Crystal, Space group, System, Method, Remark, Result
"AlN(10-10), with one NH2 on each top Al and one H on each top N", -, "Al atom (bonded to 3 C, and to N of the surface) of intact adsorbed AlMe3, coverage 1.08 per nm²", HSE06 ΔSCF on r2SCAN+rVV10 geometries, "its lab check passed, but had no case like this; its calibration, in a metal, may not carry over", binding energy E_b of the aluminum 2p3/2 level with respect to the vacuum level of the surface without adsorbates (calibrated to one measured line) 76.17 eV
Zn2SnO4 (P4122) doped with Ga on 3.12% of the Zn sites (7.7×10²⁰ cm⁻³), -, "ordered array of neutral impurities, 6 nearest-neighbor O, pure host's r2SCAN lattice, local symmetry 2, spin-orbit coupling neglected", TASK on r2SCAN geometries, "not checked against measurements; another form is close in energy, and other methods may prefer it", "change in VBM energy due to doping, with the host atom cores as reference -0.023 eV; spectral weight retained by the valence band edge 92 %; atom-projected weight of Ga at the valence band edge E_V 0.0 %; conduction-band shift ΔE_c relative to the undoped crystal, aligned at the host cores -0.093 eV; Bloch spectral weight of the CB edge 99 %; projection of the CBM state onto Ga 1.4 %"
amorphous In-Ga-Zn-O (In:Ga:Zn = 2:3:1), -, "Ga atom (bonded to 5 O; 3.67 Å from the defect) at interstitial H (charge -1; as H on metal; nearest metals In at 1.7 Å, In at 3.0 Å, Ga at 3.1 Å, Ga at 3.3 Å and Ga at 3.6 Å)", r2SCAN, "not checked against measurements; a learned potential made the glass; usually not the lowest form at this charge; without the cell's charged background, about 0.2 eV higher per unit of positive charge; with the core hole its sign may differ", initial-state Ga 1s core-level binding energy shift relative to the Ga average in the defect-free film 0.42 eV; initial-state ΔBE(Ga 1s) vs. the same atom without the defect -0.08 eV
amorphous In-Ga-Zn-O (In:Ga:Zn = 1:3:6), -, "O atom (bonded to 1 Ga and 2 Zn; 2.63 Å from the defect) at interstitial H (charge +1; as a hydroxyl; nearest metals Ga at 2.2 Å, Zn at 2.3 Å, Zn at 2.3 Å, Zn at 2.7 Å and Zn at 2.8 Å)", r2SCAN, "not checked against measurements; a learned potential made the glass; includes a lasting rearrangement of the glass; without the cell's charged background, about 0.2 eV higher per unit of positive charge; with the core hole its sign may differ", initial-state O 1s core-level binding energy shift relative to the O average in the defect-free film 0.00 eV; initial-state ΔBE(O 1s) vs. the same atom without the defect 0.44 eV
amorphous Ga-Zn mixed oxide with a molar Ga-to-Zn ratio of 5:1, -, "O atom (bonded to 3 Ga; 3.37 Å from the defect) at an O vacancy (charge +2; the missing O was bonded to 2 Ga and 1 Zn; nearest metals Ga at 2.0 Å, Ga at 2.1 Å, Zn at 2.5 Å, Ga at 3.6 Å and Zn at 3.7 Å)", LAK on r2SCAN geometries, such values missed their lab check; a learned potential made the glass, ¹⁷O NMR quadrupolar coupling parameter C_Q 4.93 MHz
Rh(111) with no preadsorbed species, -, "band of the antisymmetric deformation of CH3 bonded to N (the higher in wavenumber of 2 such; 2 modes per cell) at the reacting site before the step NMe2* + H* → HNMe2 (earlier: HNMe2 dissociates at a bond to H), 1.0 nm² supercell", PBEsol, such values missed their lab check in r2SCAN+rVV10, harmonic band position averaged over modes with intensities as weights 1404 cm⁻¹
CH3CH(CH3)OH(ads) → CH3C(CH3)OH(ads) + H(ads) on Ru(0001) with 2.9 nm⁻² of preadsorbed trimethylenemethane, -, "1.02 nm² cell, tmm: trimethylenemethane", RPBE//rev-vdW-DF2, "the reactant is unbound in this method, so this means little", barrier height from the adsorbed reactant to the transition state 3.01 eV
"reaction H2* → 2 H* on O-precovered (22.3 nm⁻²), Al-terminated RuAl(100)", -, 1.07 nm² surface supercell, r2SCAN+rVV10//rev-vdW-DF2, not checked against measurements; the surface itself rearranges; may include a further rebuilding of the surface, reaction energy for separately adsorbed reactants and products -0.23 eV
hydroxyl-covered β-Ga2O3(010) slab with 5.8 terminal and 5.8 bridging OH per nm² of surface, -, "F atom (bonded to Ga of the surface; accepting an H bond from O) of reacted HF (split into F (on Ga) and H2O (with OH from the slab, with no bond to the surface)), adsorbed at an areal density of 0.73/nm²", HSE06 ΔSCF on r2SCAN+rVV10 geometries, not checked against measurements; other products may be lower, F 1s XPS chemical shift referenced to the F atom bonded to H in the free HF molecule -4.97 eV
AlGa7As8, F-43m, "point defect Cl_{As}, ordered-alloy host, Wyckoff position 16e, coordinated by 4 Ga atoms (mean bond length 2.46 Å)", DD-RSH-CAM, a further charge may be stable, "maximum stable charge state, q_max 2 e; lowest thermodynamically stable charge state 0.00 e"
InAlP2, P-4m2, Zr on Al's site, HSE06, this method missed its lab check on levels, "PL FWHM (300 K, hole capture, initial charge 0) 0.22 eV"
amorphous In-Ga-Zn-O (In:Ga:Zn = 3:2:1), -, "O atom (bonded to 1 In, 2 Ga and 1 Zn; 3.59 Å from the defect) at interstitial H (charge +1; as a hydroxyl; nearest metals Ga at 2.4 Å, In at 2.6 Å, Ga at 2.7 Å, Ga at 3.1 Å and Ga at 3.2 Å)", LAK on r2SCAN geometries, "such values missed their lab check; a learned potential made the glass; includes a lasting rearrangement of the glass; the sign means little, as η is near 1", ¹⁷O NMR quadrupolar coupling parameter C_Q 3.13 MHz
gaseous MoOF3, -, name: trifluorooxomolybdenum, G0W0@ωB97X-D3(BJ)//ωB97X-D3(BJ), not checked against measurements, "electron binding energy of occupied level 1, numbered downward from the highest with degenerate levels taken together 9.8 eV; electron binding energy of occupied level 2, numbered downward from the highest with degenerate levels taken together 14.2 eV; electron binding energy of occupied level 3, numbered downward from the highest with degenerate levels taken together 14.5 eV; electron binding energy of occupied level 4, numbered downward from the highest with degenerate levels taken together 14.9 eV; electron binding energy of occupied level 5, numbered downward from the highest with degenerate levels taken together 15.5 eV; electron binding energy of occupied level 6, numbered downward from the highest with degenerate levels taken together 15.7 eV"
Ta2C (tantalum hemicarbide), P-3m1, "one O atom captured by the Ta monovacancy, O in V_Ta (5 Ta, 1 C nearby), displaced host C, solution energy with vacancy formation, μ_O from O2(g), μ_Ta = elemental Ta", RPBE on rescaled r2SCAN geometries, not checked against measurements, energy of solution ΔE_sol (ZPE not included) 2.00 eV; solution energy including r2SCAN zero-point energy 2.04 eV
bare monoclinic ZrO2(-111), -, "S atom (in ClOS; bonded to O and Cl, and to O of the surface) of reacted SOCl2 (split into ClOS (on O and Zr) and Cl (on Zr)), coverage 0.75 per nm²", PBEsol ΔSCF on r2SCAN+rVV10 geometries, "its lab check passed, but had no case like this; other products may be lower; less sure, as electrons probably drifted into a level that the hole pulls down", binding energy E_b of the sulfur 2p3/2 level with respect to the vacuum level of the surface without adsorbates (calibrated to one measured line) 172.15 eV
"Si-C scission of Si(OH)3-CF3 by F⁻ in water, modelling a low-k film before or after plasma exposure", -, "explicit solvation by 3 further H2O, 1 mol dm⁻³ etchant, by an associative mechanism", ωB97M-V/SMD//B3LYP-D4, this method missed its lab check; the change with temperature is unreliable, activation free energy at 80 °C (largest rise from the reactants or any earlier minimum) 68.1 kJ/mol; lg(k/s⁻¹) per bond from Eyring theory at 80 °C and c(etchant) = 1 mol/L 2.8